Computed values

r2SCAN run on InGaZnO4 in a low-density amorphous state at 5.53 g/cm³, O atom (bonded to 1 In and 2 Zn; 3.52 Å from the defect) at interstitial H (charge -1; as a hydroxyl; nearest metals Zn at 2.4 Å, Zn at 2.5 Å, Zn at 2.7 Å, In at 3.2 Å and Ga at 3.3 Å) (remark: not checked against measurements; a learned potential made the glass; it may ionize in a larger cell; metals trap two of the electrons, and in HSE06 such forms are almost never as stable as charge +1; includes a lasting rearrangement of the glass; without the cell's charged background, about 0.2 eV higher per unit of positive charge; with the core hole its sign may differ) finished: initial-state O 1s core-level binding energy shift relative to the O average in the defect-free film = -0.33 eV, initial-state ΔBE(O 1s) vs. the same atom without the defect = -0.20 eV
r2SCAN run on (Al, Ta) co-doped monoclinic Hf0.5Zr0.5O2 (P21/c) with 3.12% Al and 3.12% Ta on the cation sites, fully relaxed, single Hf15Zr15AlTaO64 SQS finished: εr^S (static, mean) = 19.2, ε_min^S (static, smallest principal value) = 15.9, middle principal static relative permittivity at fixed strain = 19.9, maximum principal static dielectric constant, strain-clamped = 21.7
optB88-vdW//rev-vdW-DF2 run on the reaction CCHCHCHCHC* → 2 CHCHC* on Si-terminated Mo3Si(110) (remark: the same calculation in rev-vdW-DF2 missed its lab check) finished: forward barrier Ea,fwd, referenced to the adsorbed reactant = 1.05 eV
r2SCAN+rVV10 run on amorphous SiCN:H with a hydrogen content of 21 at.% (simulation cell Si46N32C26H28), reaction Si-N + HF → Si-F + H-N of one molecule with one Si-N bond, cleavage of one 1.77 Å bond selected for a low-lying TS, attacked Si coordinated to 1 H and 3 N, departing N to 3 Si at 113° and 116° relative to the cleaved bond (remark: barely checked against measurements; the glass is a bond-switching model; this glass's gap and easiest reactions may be those of defects; probably about 0.2 eV too low, to judge by coupled cluster on molecules) finished: ETS (vs. free gas + empty glass) = -0.27 eV, barrier height from the molecule's lowest-energy configuration adjacent to the bond = 0.26 eV
transition-state theory on PBE0-D3(BJ) run on the gas-phase reaction SeH(OEt) → SeH(OH) + C2H4 (remark: not checked against measurements) finished: log10 k_uni (s⁻¹) in the high-pressure limit at 200 °C = -12.7, log10 k_uni (s⁻¹) in the high-pressure limit at 300 °C = -8.1, log10 k_uni (s⁻¹) in the high-pressure limit at 400 °C = -4.8
transition-state theory on optB88-vdW//r2SCAN+rVV10 run on amorphous Al2O3 with 7.2 OH per nm², bis(ethylcyclopentadienyl)ruthenium adsorbed on a full inhibitor layer of butylphosphonic acid (bound by BuPO3H2 + OH* → PC4H10O3* + H2O; 5.4 per nm²), less one molecule per cell,, 1.11 nm² cell, gas at 10 Pa (remark: not checked against measurements; one patch of a glass that a learned potential made; the reference layer relaxed to a lower form; the slab has a lower form; with estimated vibrations) finished: log₁₀ of the equilibrium fractional surface coverage of the undissociated molecule at 250 °C, reactions excluded = -4.3
ωB97X-D3(BJ) run on gaseous AgCl, name: silver monochloride finished: internuclear separation R(Ag–Cl) = 2.292 Å
harmonic transition-state theory on RPBE//rev-vdW-DF2 run on surface step Al(C2H5)3Br* + ScBr2* → Al(C2H5)2Br* + Sc(C2H5)Br2* on the Al/Sc-terminated (111) face of Al3Sc (remark: the saddle is only one stage's, and another may be higher; DFT didn't follow the whole path) finished: lg(kf/s⁻¹) at 200 °C, site-normalised, unit coverages = 7.8, lg(kf/s⁻¹) at 300 °C, site-normalised, unit coverages = 8.5, lg(kf/s⁻¹) at 400 °C, site-normalised, unit coverages = 9.0, log₁₀(k_−1/s⁻¹), reverse step, per site with θ = 1 for each reacting adsorbate, T = 300 °C = 4.5
B3LYP-D4/C-PCM run on Si(NH2)(OH)2-NH2 cluster model of silicon nitride at the third transition state of H3PO4-mediated Si–N bond hydrolysis in water, 3 further explicit waters, etchant at 1 mol/L, associative path; at this point: 2 H transfers finished: Si–N distance to the leaving group = 2.051 Å, magnitude of the imaginary frequency ν‡ = 348 cm^-1
HSE06 run on zinc-blende GaAs [F-43m], point defect Va_Ga, charge -1, spin 1, about C3v symmetry, nucleus: Ga with 4 As at 2.46 to 2.48 Å, 2.46 Å from the atom with the most spin, mean of 6 alike (remark: probably depends on the cell's size; the isotropic part lacks core polarization) finished: gallium-69 contact hyperfine constant = -9.85 MHz, ⁶⁹Ga anisotropic hyperfine parameter b (A∥ = a + 2b) = 4.01 MHz
r2SCAN-D4//ωB97X-D3(BJ) run on gas-phase dissociative electron attachment e⁻ + Al(iPr)Cl2 → AlCl2⁻ + iPr (remark: not checked against measurements) finished: thermochemical threshold Eth(0 K) = 0.69 eV
HSE06 run on m-HfO2, point defect S_O, charge +1, spin 1/2, on the O site with 3 Hf at a mean 2.08 Å, about C1 symmetry, nucleus: S with 2 O at 2.35 to 2.58 Å and 4 Hf at 2.43 to 2.89 Å, part of the defect and with the most spin (remark: this charge is never the stable one; the isotropic part lacks core polarization) finished: isotropic ³³S hyperfine constant = 27.2 MHz, ³³S axial hyperfine coupling constant b (where A∥ = a + 2b) = 59.2 MHz
optB88-vdW//rev-vdW-DF2 run on H transfer from adsorbed C2H5 to the Ni/Si-terminated NiSi(010) surface (unit cell with b < a < c) to give C2H4* and H* (remark: not checked against measurements) finished: reaction energy at infinite separation of the adsorbed species = -0.40 eV
RPBE on rescaled r2SCAN geometries run on Al [Fm-3m], free-standing 2.1 nm diameter [111] nanowire, 151 atoms per repeat (remark: not checked against measurements) finished: formation energy per atom relative to the parent bulk crystal at 0 K = 0.180 eV per atom, effective surface energy γ_eff at 0 K (excess energy per nominal area) = 0.92 J m-2
r2SCAN run on amorphous indium gallium zinc oxide with an atomic ratio of In:Ga:Zn = 1:3:2, Ga atom (bonded to 4 O; 3.48 Å from the defect) at interstitial H (charge -1; as H on metal; nearest metals In at 1.8 Å, Zn at 2.0 Å, In at 2.8 Å, Ga at 2.9 Å and Zn at 3.2 Å) (remark: such values missed their lab check; a learned potential made the glass; usually not the lowest form at this charge) finished: C_Q (e²qQ/h) of ⁷¹Ga = -10.4 MHz, η (EFG) = 0.71
r2SCAN run on defect complex V_O + 2 H near the heterointerface of an amorphous HfO2 film on amorphous InGaZn4O7, z = 5.4 Å into amorphous HfO2, with z = 0 at interface 1 (remark: one site in one model; the passivant doesn't stay bonded at the defect; the defect moves or rebonds away from this site; this method missed its lab check) finished: O-H bond distance, charge state +4 = 1.001 Å, harmonic O-H stretch frequency at charge +4 = 2988 cm^-1, harmonic O-D stretch wavenumber at charge state +4 = 2175 cm^-1